crystal; space group; case; experimental value; theory; remark; result
WCo3; P-6m2, no. 187; -; -; rVV10; doubtful; "magnetocrystalline anisotropy (positive for an easy axis) 0.398 meV/atom; magnetocrystalline anisotropy per volume (positive for an easy axis) 5.042 MJ/m³"
Cr3Fe5; Cmmm; -; -; revTPSS; doubtful; "density of states within about 0.2 eV of the Fermi level 0.980 states/eV per atom; spin polarisation near the Fermi level -22.47 %; largest spin moment on one atom 1.400 μB"
IrCo6Ni5; Cmmm, no. 65; -; -; HSE06; -; theoretical band gap 0.00 eV
Ca4Ag3Ge; R-3m, no. 166; +1.6% uniaxial strain parallel to [11-20]; -; PBEsol; -; "density of states within about 0.2 eV of the Fermi level 0.429 states/eV per atom; energy relative to the unstrained cell 1.173 meV/atom; uniaxial stress, positive in tension 1.065 GPa"
ZrV2N; P4/nmm, no. 129; -; -; vdW-DF2; -; volume 13.8 Å³/atom
Ni3Al; Cmmm; -; -; LDA+SOC; -; density of states within about 0.2 eV of the Fermi level 0.887 states/eV per atom
6H-zinc(II) sulfide; -; -1% isotropic strain within the (10-10) plane; unstrained ZnS (6H, P63mc): band gap 3.84 eV; r2SCAN; -; theoretical band gap 2.78 eV
Ba3NiO4; R-3c, no. 167; +1% uniaxial strain parallel to [0001]; -; r2SCAN; -; "lattice constant a 7.808 Å; lattice constant c 16.84 Å; density 5.993 g/cm³; mean distance to the nearest neighbour 2.277 Å; shortest distance from Ba to its first shell of neighbours 2.735 Å; longest distance from Ba to its first shell of neighbours 2.898 Å"